{"compound": "RuCoNi2", "space_group": "Cc", "method": "DFT-PBE", "shortest Co–neighbor distance in the first coordination shell [Å]": 2.487, "maximum first-shell bond length around cobalt [Å]": 2.614}
{"compound": "Co2Pt3Ni", "space_group": "C2/m", "method": "DFT-PBEsol", "shortest Co–neighbor distance in the first coordination shell [Å]": 2.551, "maximum first-shell bond length around cobalt [Å]": 2.736}
{"compound": "CoMgO₂", "space_group": "Cm", "method": "DFT-PBE", "shortest Co–neighbor distance in the first coordination shell [Å]": 1.952, "maximum first-shell bond length around cobalt [Å]": 2.006}
{"compound": "Co3NiSi8", "space_group": "C2/m", "method": "DFT-PBEsol", "shortest Co–neighbor distance in the first coordination shell [Å]": 2.286, "maximum first-shell bond length around cobalt [Å]": 2.314}